Task: estimate the rev-vdW-DF2//r2SCAN+rVV10 result for the reaction AsH3(g) + H* → AsH2* + H2(g) (exchange with a surface group; the two bonds swap partners) at a surface Si atom on Si(001)-2x1:H (slab model with a 2.36 nm² lateral cell) (remark: not checked against measurements).
Answer: activation barrier from the adsorbed state 1.90 eV, relative energy of the transition state (zero = separated reactants) 1.70 eV, Ea,rev (from adsorbed products) 2.17 eV and overall activation energy, largest rise from any state to a later one, with desorption included 1.90 eV

Q: What does HSE06-D3(BJ)//r2SCAN+rVV10 give for the reaction OH* + PhSH → SPh* + H2O (PhSH = benzenethiol) on a-SiO2 (4.1 OH/nm²) (1.45 nm² of surface per supercell) (remark: r2SCAN+rVV10 missed its lab check on barriers; one patch of a glass that a learned potential made; the slab has a lower form)?
A: The Ea from the adsorbed state is 1.87 eV and the ΔETS (vs. separated reactants) is 0.76 eV.